compound & system & method & remark & CQ(⁵¹V) [MHz] \\
\hline
anatase (TiO2) & Ti-site vanadium, charge -1, spin 1, about C2v symmetry, nucleus: V with 6 O at 1.93 to 2.07 Å, part of the defect and with the most spin & DD-PBE0 on HSE06 geometries & not checked against measurements & 8.32 \\